First-principles data

DFT-LDA gives trigonal Ga2Y3Zn (10-10) in P-3m1 (8.6 Å film) a density of states within about 0.2 eV of the Fermi level of 0.737 states/eV per atom.
optPBE-vdW gives monoclinic MnTi4Zr (010) in C2/m (8.9 Å film) a density of states within about 0.2 eV of the Fermi level of 1.418 states/eV per atom.
hybrid DFT (HSE06) predicts that monoclinic Co4FeNi8 (100) in C2/m (7.8 Å film) has a density of states within about 0.2 eV of the Fermi level of 0.178 states/eV per atom, a spin polarisation near the Fermi level of 25.16 % and a largest spin moment on one atom of 3.340 μB.
HSEsol predicts that L12 Ni3Pt in Pm-3m has a density of states within about 0.2 eV of the Fermi level of 0.475 states/eV per atom, a spin polarisation near the Fermi level of -46.95 % and a largest spin moment on one atom of 0.936 μB.
vdW-DF-C09 gives a (10-10) slab of hexagonal RuB (ruthenium monoboride) in P63/mmc (12.3 Å film) a density of states within about 0.2 eV of the Fermi level of 0.421 states/eV per atom.
DFT (r2SCAN) predicts that a thin film exposing the (110) face of Al2FeMn (about 8 Å thick, with Ti for the outermost Al) (remark: doubtful) has a density of states within about 0.2 eV of the Fermi level of 0.824 states/eV per atom, a spin polarisation near the Fermi level of -36.15 % and a largest spin moment on one atom of 3.319 μB.
hybrid DFT (HSE06) gives tetragonal AlAu4Y5 (101) in P4/mmm (7.0 Å film) a density of states within about 0.2 eV of the Fermi level of 0.438 states/eV per atom.
DFT-LDA gives the (110) surface of Zr4TiZn in P4/mmm (6.5 Å film) a density of states within about 0.2 eV of the Fermi level of 1.383 states/eV per atom.
r2SCAN+SOC gives the (010) surface of CaRhBi in Pnma (4.7 Å film) a density of states within about 0.2 eV of the Fermi level of 0.619 states/eV per atom.
DFT (r2SCAN) gives rhombohedral Ir3Ru (11-20) in R-3m (5.4 Å film) a density of states within about 0.2 eV of the Fermi level of 1.293 states/eV per atom.
DFT (PBEsol) predicts that monoclinic BaIr4La8 (110) in C2/m (12.3 Å film) has a density of states within about 0.2 eV of the Fermi level of 0.884 states/eV per atom.
DFT-LDA predicts that a (001) film of VPd (about 12 Å thick) has a density of states within about 0.2 eV of the Fermi level of 1.250 states/eV per atom.
DFT-LDA predicts that the (110) surface of TiPdNiSn in F-43m (6.6 Å film) has a density of states within about 0.2 eV of the Fermi level of 1.022 states/eV per atom.
r2SCAN+D3(BJ) predicts that a two-dimensional structure of hexagonal Ni2PTe2 in P63/mmc (2 layers) has a density of states within about 0.2 eV of the Fermi level of 0.492 states/eV per atom.
hybrid DFT (HSE06) gives cubic CoGaRuTa (110) in F-43m (8.5 Å film) a density of states within about 0.2 eV of the Fermi level of 0.265 states/eV per atom, a spin polarisation near the Fermi level of 41.08 % and a largest spin moment on one atom of 1.555 μB.
DFT (PBEsol) gives orthorhombic AlCu3Ti2 in Cmmm a density of states within about 0.2 eV of the Fermi level of 0.779 states/eV per atom, a spin polarisation near the Fermi level of 7.89 % and a largest spin moment on one atom of 0.432 μB.
rev-vdW-DF2 gives the (110) surface of Hf2VC3 in I4/mmm (6.7 Å film) a density of states within about 0.2 eV of the Fermi level of 0.344 states/eV per atom.
HISS gives tetragonal Mo4Rh5Zn in P4/mmm a density of states within about 0.2 eV of the Fermi level of 0.402 states/eV per atom.
r2SCAN+SOC gives rhombohedral In5S2SeTe2 (11-20) in R-3m (4.1 Å film) (remark: doubtful) a density of states within about 0.2 eV of the Fermi level of 0.099 states/eV per atom.
vdW-DF-cx predicts that monoclinic InLa3Sn3 (100) in C2/m (11.4 Å film) has a density of states within about 0.2 eV of the Fermi level of 0.827 states/eV per atom.
hybrid DFT (HSE06) gives orthorhombic GaRu2V2 (110) in Cmcm (11.9 Å film) a density of states within about 0.2 eV of the Fermi level of 0.325 states/eV per atom.
MS0 predicts that the (110) surface of SrCaAuAg in F-43m (5.2 Å film) (remark: doubtful) has a density of states within about 0.2 eV of the Fermi level of 0.714 states/eV per atom.
BEEF-vdW predicts that the (110) surface of Ti2ZnGe3 in Amm2 (7.7 Å film) has a density of states within about 0.2 eV of the Fermi level of 0.577 states/eV per atom.
DFT (PBEsol) predicts that a (010) film of ScZrZn2 (about 14 Å thick ({110} on the underlying cubic axes), with Y for the outermost Sc) has a density of states within about 0.2 eV of the Fermi level of 0.854 states/eV per atom.
hybrid DFT (HSE06) predicts that monoclinic AuCuNi3Sn2 (010) in Cm (5.9 Å film) has a density of states within about 0.2 eV of the Fermi level of 0.402 states/eV per atom.
DFT (r2SCAN) predicts that the (110) surface of ScZrN2 in P4/mmm (11.3 Å film) has a density of states within about 0.2 eV of the Fermi level of 0.276 states/eV per atom.
DFT (PBEsol) gives tetragonal AlS2Sn (100) in I4/mcm (11.7 Å film) (remark: doubtful) a density of states within about 0.2 eV of the Fermi level of 0.258 states/eV per atom.
DFT-LDA predicts that the (11-20) surface of In5As2Sb3 in R-3m (6.1 Å film) has a density of states within about 0.2 eV of the Fermi level of 0.529 states/eV per atom.
DFT (PBEsol) gives a thin film exposing the (0001) face of CoIr4 (about 11 Å thick ({111} on the underlying cubic axes), with Pt for the outermost Ir) a density of states within about 0.2 eV of the Fermi level of 1.122 states/eV per atom, a spin polarisation near the Fermi level of -7.46 % and a largest spin moment on one atom of 1.306 μB.
DFT (PBEsol) gives monoclinic Ru6Ta5Zr (001) in P2/m (6.8 Å film) a density of states within about 0.2 eV of the Fermi level of 0.646 states/eV per atom.
rev-vdW-DF2 gives a thin film exposing the (10-10) face of Cu7Zn2 (about 12 Å thick, with Ag for the outermost Cu) a density of states within about 0.2 eV of the Fermi level of 0.350 states/eV per atom.
DFT (r2SCAN) predicts that tetragonal CaNRhSi (100) in P4/nmm (5.8 Å film) has a density of states within about 0.2 eV of the Fermi level of 0.305 states/eV per atom.